First-principles data

crystal  symmetry  case  theory  directionally averaged tensile surface stress [N/m]
chalcopyrite AgInTe₂  -  (0 0 1) surface plane, terminated by a half layer of Te, with AgIn beneath  r²SCAN+rVV10  0.5
A15 V3Ga  Pm-3n  (110) surface, ending in half a plane of Ga over 2 V  r2SCAN  2.2
Ca4Ag3Bi  R-3m  (01-18) surface, ending in Ag over Ca  r2SCAN  0.6
cubic NiP₂  -  (1 1 0) surface plane, P-terminated, with Ni₂P₂ beneath  r2SCAN  0.9
YScN₂  R3̄m  (101̄7) surface plane, terminated by a half layer of Y, with N beneath  r2SCAN  1.3
CoB  Pnma  (2 1 0) surface plane, B-terminated, with Co beneath  r2SCAN  4.7
BiZnF₆  P3̄1c  (0001) surface plane, terminated by a half layer of Zn, with 3 F beneath  r2SCAN  0.8
Hf₅AlSn₂  I4/mcm  (1 0 1) surface plane, Hf-terminated, with Sn beneath  r2SCAN  1.4
BaCoN3  C2/m  (001) surface, ending in N over N and Ba  r2SCAN  -0.1
LaRu₂RhB₂  Cmmm  (0 0 1) surface plane, terminated by a half layer of LaB₂, with Ru₂Rh beneath  r2SCAN  -0.3
TbVB₄  Pbam  (1 0 0) surface plane, terminated by B (out of TbVB₂), with B, TbVB (out of TbVB₂) and B beneath  r2SCAN  0.4
CuAu-I In₀.₅Al₀.₅As  -  (1 1 2) surface plane, As-terminated, with InAl beneath  r²SCAN+rVV10  0.6
KAsOF₄  P2₁/c  (1 0 0) surface plane, K-terminated, with F beneath  r2SCAN  -0.1
ScRhGa₂  Cmcm  (0 0 1) surface plane, Ga-terminated, with ScRh beneath  r2SCAN  2.6
La4N2Se2S  C2/m  (20-1) surface, ending in half a plane of S over La  r2SCAN  0.9
TiCuSi  Pnma  (0 0 1) surface plane, Cu-terminated, with Si beneath  r2SCAN  2.0